Simulation summary

DFT (r2SCAN) run on CrScZn4 (F-43m, cubic) finished: nearest neighbours (Zn–Zn) = 2.52 Å, nearest neighbours (Cr–Zn) = 2.97 Å, nearest neighbours (Sc–Zn) = 2.97 Å
DFT (r2SCAN) run on CuS8Ta4 (F-43m, cubic) finished: nearest neighbours (Cu–S) = 2.25 Å, nearest neighbours (Ta–S) = 2.42 Å
r2SCAN+rVV10 run on Bi4SbY5 (I4/m, tetragonal) finished: nearest neighbours (Y–Sb) = 3.10 Å, nearest neighbours (Y–Bi) = 3.13 Å
r2SCAN+rVV10 run on Br6GeNa2Pb (R3, rhombohedral) finished: nearest neighbours (Ge–Br) = 2.78 Å, nearest neighbours (Na–Br) = 2.88 Å, nearest neighbours (Pb–Br) = 3.01 Å
r2SCAN+rVV10 run on BaPdSe3Y (Pnma, orthorhombic) finished: nearest neighbours (Pd–Se) = 2.48 Å, nearest neighbours (Y–Se) = 2.83 Å, nearest neighbours (Ba–Se) = 3.23 Å
DFT (r2SCAN) run on ordered CuSe1.5S0.5 (Pm, monoclinic) finished: nearest neighbours (Se–S) = 2.20 Å, nearest neighbours (Se–Se) = 2.33 Å, nearest neighbours (Cu–S) = 2.46 Å
DFT (r2SCAN) run on B2Pt7Sr3 (R-3m, rhombohedral) finished: nearest neighbours (Pt–B) = 2.17 Å, nearest neighbours (Pt–Pt) = 2.77 Å, nearest neighbours (Sr–Pt) = 3.17 Å
DFT (r2SCAN) run on LaAs5 (P21/m) finished: nearest neighbours (As–As) = 2.42 Å, nearest neighbours (La–As) = 3.08 Å
r2SCAN+rVV10 run on CaCl5CuK2 (Cmc21, orthorhombic) finished: nearest neighbours (Cu–Cl) = 2.23 Å, nearest neighbours (Ca–Cl) = 2.69 Å, nearest neighbours (K–Cl) = 3.04 Å
DFT (r2SCAN) run on Ge3Pt4TiY2 (P-4m2, tetragonal) finished: nearest neighbours (Pt–Ge) = 2.42 Å, nearest neighbours (Ti–Pt) = 2.56 Å, nearest neighbours (Y–Ge) = 3.08 Å
DFT (r2SCAN) run on As3LaPd4 (P4/mmm, tetragonal) finished: nearest neighbours (As–As) = 2.53 Å, nearest neighbours (Pd–As) = 2.54 Å, nearest neighbours (La–As) = 3.27 Å
r2SCAN+rVV10 run on F2IRbTl2 (P21/m, monoclinic) finished: nearest neighbours (Tl–F) = 2.41 Å, nearest neighbours (Rb–F) = 2.72 Å, nearest neighbours (Tl–I) = 3.33 Å
r2SCAN+rVV10 run on Ba3P4Sn (Pnma, orthorhombic) finished: nearest neighbours (P–P) = 2.23 Å, nearest neighbours (Sn–P) = 2.46 Å, nearest neighbours (Ba–P) = 3.13 Å
r2SCAN+rVV10 run on Ge3Se2Te (Cmc21, orthorhombic) finished: nearest neighbours (Ge–Se) = 2.52 Å, nearest neighbours (Ge–Te) = 2.73 Å
r2SCAN+rVV10 run on K3AuO (Pm-3m) finished: nearest neighbours (K–O) = 2.59 Å, nearest neighbours (K–Au) = 3.66 Å
DFT (r2SCAN) run on B2SnTa5 (I4/mcm, tetragonal) finished: nearest neighbours (B–B) = 2.30 Å, nearest neighbours (Ta–B) = 2.43 Å, nearest neighbours (Ta–Sn) = 2.78 Å